Simulation summary

tetragonal HfPd2NiGe2 in P-4m2 / AM05 / DOS near E_F (about ±0.2 eV): 0.666 states/eV per atom
MgZr3N4 in I4/mmm / DFT (r2SCAN) / DOS near E_F (about ±0.2 eV): 0.216 states/eV per atom
cubic Ru3GaC in Pm-3m / r2SCAN+rVV10 / DOS near E_F (about ±0.2 eV): 0.874 states/eV per atom
cubic MgAu2Ga in Fm-3m, +1.6% equibiaxial strain in (001) / DFT (r2SCAN) / DOS near E_F (about ±0.2 eV): 0.269 states/eV per atom / average Fermi velocity: 11.62 10⁵ m/s
rhombohedral Ti2Ag5 in R-3m / LAK / DOS near E_F (about ±0.2 eV): 0.529 states/eV per atom
hexagonal Ti6HfAl in P-6m2 / SCAN / DOS near E_F (about ±0.2 eV): 0.838 states/eV per atom
trigonal PtPd2Te3Se3 in P3m1 / DFT (r2SCAN) / DOS near E_F (about ±0.2 eV): 0.394 states/eV per atom
tetragonal Cu3Ni in P4/mmm / MS-B86bl / DOS near E_F (about ±0.2 eV): 0.543 states/eV per atom / average Fermi velocity: 5.157 10⁵ m/s
cubic Nb7Ru in Im-3m, +1.5% axial strain in the [001] direction / HISS / DOS near E_F (about ±0.2 eV): 0.928 states/eV per atom / strain energy per atom: 2.123 meV/atom / uniaxial stress σ (positive in tension): 2.841 GPa
rhombohedral Sc4PtAu2Ga in R-3m, at the lattice parameters of Sc4PtCu2Ga / DFT (PBEsol) / DOS near E_F (about ±0.2 eV): 0.667 states/eV per atom / Hill-averaged shear modulus G_H: 47.16 GPa / polycrystalline Young's modulus (Hill): 128.4 GPa / stiffness matrix element C11: 234.7 GPa / stiffness matrix element C12: 128.5 GPa / stiffness matrix element C13: 101.2 GPa
MoB in I41/amd, at 10 GPa / DFT (PBEsol) / DOS near E_F (about ±0.2 eV): 0.315 states/eV per atom
fcc Ir in Fm-3m, -1.5% equibiaxial strain in (110) / hybrid DFT (HSE06) / DOS near E_F (about ±0.2 eV): 0.647 states/eV per atom / average Fermi velocity: 10.49 10⁵ m/s